Q: What does DD-RSH-CAM give for a Si dopant on an O site in bixbyite Dy₂O₃?
A: The zero phonon line (electron capture at charge +5) is 3.37 eV, the relaxation energy (electron capture at charge +5) is 1.08 eV, the emission peak if radiative (electron capture at charge +5) is 2.29 eV and the emission width at 300 K (electron capture at charge +5) is 0.60 eV.

Q: What does r²SCAN+rVV10 with HSE06 band edges give for Sb on Zn's site in ZnTe (F-43m)?
A: The zero phonon line (hole capture at charge 0) is 1.31 eV, the relaxation energy (hole capture at charge 0) is 0.41 eV, the mean phonon energy (hole capture at charge 0) is 10 meV, the lower bound on the Huang Rhys factor (hole capture at charge 0) is 42.7, the classical barrier to nonradiative capture (hole capture at charge 0) is 0.48 eV and the emission width at 300 K (hole capture at charge 0) is 0.35 eV.

Q: What does r²SCAN with HSE06 band edges + a polaron self-interaction correction give for an Er dopant on a Zr site in HfZrO₄ (Cmmm) (remark: this method missed its lab check on levels)?
A: The zero phonon line (electron capture at charge 0) is 4.74 eV, the relaxation energy (electron capture at charge 0) is 1.17 eV, the mean phonon energy (electron capture at charge 0) is 49 meV, the lower bound on the Huang Rhys factor (electron capture at charge 0) is 24.0, the classical barrier to nonradiative capture (electron capture at charge 0) is 2.72 eV and the emission width at 300 K (electron capture at charge 0) is 0.66 eV.

Q: What does DD-RSH-CAM give for a Ca dopant on a Si site in 4H-SiC (Wyckoff 2a site, 4-fold coordinated by C, mean neighbour distance 1.88 Å)?
A: The zero phonon line (hole capture at charge -2) is 1.74 eV, the relaxation energy (hole capture at charge -2) is 0.40 eV, the mean phonon energy (hole capture at charge -2) is 65 meV, the lower bound on the Huang Rhys factor (hole capture at charge -2) is 6.2, the classical barrier to nonradiative capture (hole capture at charge -2) is 1.12 eV and the emission peak if radiative (hole capture at charge -2) is 1.34 eV.

Task: estimate the r²SCAN with HSE06 band edges + a polaron self-interaction correction result for a Be dopant on a Mg site in MgO.
Answer: zero phonon line (electron capture at charge +1) 5.58 eV, relaxation energy (electron capture at charge +1) 1.14 eV, mean phonon energy (electron capture at charge +1) 73 meV, lower bound on the Huang Rhys factor (electron capture at charge +1) 15.6, classical barrier to nonradiative capture (electron capture at charge +1) 4.33 eV and emission width at 300 K (electron capture at charge +1) 0.72 eV

Q: What does DD-RSH-CAM give for a Zr dopant on an Y site in rhombohedral YOF (R-3m) (remark: this method missed its lab check on levels)?
A: The zero phonon line (hole capture at charge 0) is 6.77 eV, the relaxation energy (hole capture at charge 0) is 1.54 eV, the mean phonon energy (hole capture at charge 0) is 67 meV, the lower bound on the Huang Rhys factor (hole capture at charge 0) is 23.0, the classical barrier to nonradiative capture (hole capture at charge 0) is 4.44 eV and the emission peak if radiative (hole capture at charge 0) is 5.23 eV.

Q: What does DD-RSH-CAM give for a H dopant on an O site in alpha-quartz SiO₂ (P3₂21) (remark: this method missed its lab check on levels)?
A: The zero phonon line (hole capture at charge 0) is 7.07 eV, the relaxation energy (hole capture at charge 0) is 2.19 eV, the mean phonon energy (hole capture at charge 0) is 116 meV, the classical barrier to nonradiative capture (hole capture at charge 0) is 2.71 eV, the emission peak if radiative (hole capture at charge 0) is 4.88 eV and the emission width at 300 K (hole capture at charge 0) is 1.20 eV.

Task: estimate the DD-RSH-CAM result for a vanadium dopant on a Ti site in anatase TiO₂ (I4₁/amd) (remark: this method missed its lab check on levels).
Answer: zero phonon line (electron capture at charge +1) 2.72 eV, relaxation energy (electron capture at charge +1) 1.07 eV, mean phonon energy (electron capture at charge +1) 92 meV, lower bound on the Huang Rhys factor (electron capture at charge +1) 11.6, classical barrier to nonradiative capture (electron capture at charge +1) 0.64 eV and emission peak if radiative (electron capture at charge +1) 1.65 eV

Q: What does hybrid DFT (HSE06) give for a Zr dopant on an Al site in zinc-blende AlP (F-43m) (remark: this method missed its lab check on levels)?
A: The zero phonon line (hole capture at charge 0) is 1.83 eV, the relaxation energy (hole capture at charge 0) is 0.14 eV, the mean phonon energy (hole capture at charge 0) is 49 meV, the lower bound on the Huang Rhys factor (hole capture at charge 0) is 2.9, the classical barrier to nonradiative capture (hole capture at charge 0) is 4.92 eV and the emission peak if radiative (hole capture at charge 0) is 1.69 eV.

Q: What does r²SCAN with HSE06 band edges give for Cu on Ge's site in GeSi3 (P-4m2) (an ordered alloy) (remark: this method missed its lab check on levels)?
A: The zero phonon line (hole capture at charge -1) is 0.47 eV, the relaxation energy (hole capture at charge -1) is 0.12 eV, the mean phonon energy (hole capture at charge -1) is 31 meV, the lower bound on the Huang Rhys factor (hole capture at charge -1) is 3.9, the classical barrier to nonradiative capture (hole capture at charge -1) is 0.25 eV and the emission width at 300 K (hole capture at charge -1) is 0.20 eV.

Q: What does r²SCAN with HSE06 band edges + a polaron self-interaction correction give for the Al interstitial in B-Nb₂O₅ (remark: a lower state may be missing)?
A: The zero phonon line (hole capture at charge +2) is 3.45 eV, the relaxation energy (hole capture at charge +2) is 0.77 eV, the mean phonon energy (hole capture at charge +2) is 84 meV, the lower bound on the Huang Rhys factor (hole capture at charge +2) is 9.2, the classical barrier to nonradiative capture (hole capture at charge +2) is 2.34 eV and the emission width at 300 K (hole capture at charge +2) is 0.62 eV.

Q: What does r²SCAN+rVV10 with HSE06 band edges give for Ir on W's site in 2H-WSe2 (P63/mmc)?
A: The zero phonon line (electron capture at charge +1) is 0.83 eV, the relaxation energy (electron capture at charge +1) is 0.09 eV, the mean phonon energy (electron capture at charge +1) is 18 meV, the lower bound on the Huang Rhys factor (electron capture at charge +1) is 5.1, the classical barrier to nonradiative capture (electron capture at charge +1) is 1.53 eV and the emission width at 300 K (electron capture at charge +1) is 0.16 eV.

Q: What does r²SCAN+rVV10 with HSE06 band edges give for Gd on Mo's site in 2H-MoS2 (P63/mmc) (remark: not converged with the cell's size; the carriers may be the host's own; this method missed its lab check on levels)?
A: The zero phonon line (electron capture at charge 0) is 1.31 eV, the relaxation energy (electron capture at charge 0) is 0.04 eV and the emission width at 300 K (electron capture at charge 0) is 0.10 eV.

Task: estimate the r²SCAN with HSE06 band edges result for a Ta dopant on an Y site in cubic Y₂O₃ (Ia-3) (Wyckoff position 24d, coordinated by 6 O at an average distance of 2.28 Å).
Answer: zero phonon line (hole capture at charge 0) 4.62 eV, relaxation energy (hole capture at charge 0) 1.45 eV, mean phonon energy (hole capture at charge 0) 43 meV, classical barrier to nonradiative capture (hole capture at charge 0) 1.72 eV and emission width at 300 K (hole capture at charge 0) 0.71 eV

Task: estimate the hybrid DFT (HSE06) result for Rh on C's site in C (Fd-3m).
Answer: zero phonon line (hole capture at charge 0) 2.93 eV, relaxation energy (hole capture at charge 0) 0.33 eV, mean phonon energy (hole capture at charge 0) 92 meV, lower bound on the Huang Rhys factor (hole capture at charge 0) 3.6, classical barrier to nonradiative capture (hole capture at charge 0) 5.17 eV and emission peak if radiative (hole capture at charge 0) 2.60 eV

Q: What does DD-RSH-CAM give for a Mo dopant on a B site in cubic BN?
A: The zero phonon line (hole capture at charge 0) is 4.21 eV, the relaxation energy (hole capture at charge 0) is 0.48 eV, the mean phonon energy (hole capture at charge 0) is 119 meV, the lower bound on the Huang Rhys factor (hole capture at charge 0) is 4.0, the classical barrier to nonradiative capture (hole capture at charge 0) is 7.28 eV and the emission peak if radiative (hole capture at charge 0) is 3.73 eV.